Crystal, Symmetry, Functional, Result
Co5Mg4Te3O18, C2/c, r2SCAN+U, 3d orbital population per Co atom (occupied states) 7.2; centroid of the occupied Co 3d PDOS (E_VBM = 0) -2.50 eV; 5s orbital population per Te atom (occupied states) 0.7; centroid of the occupied Te 5s PDOS (E_VBM = 0) -10.20 eV; 5p orbital population per Te atom (occupied states) 1.2; centroid of the occupied Te 5p PDOS (E_VBM = 0) -6.26 eV
MnNi9Sn2, P4/mmm, r2SCAN, 3d orbital population per Mn atom (occupied states) 5.7; Mn 3d-band center vs. EF (occupied states) -2.60 eV; 3d orbital population per Ni atom (occupied states) 8.9; Ni 3d-band center vs. EF (occupied states) -1.94 eV; 5s orbital population per Sn atom (occupied states) 1.5; Sn 5s-band center vs. EF (occupied states) -8.61 eV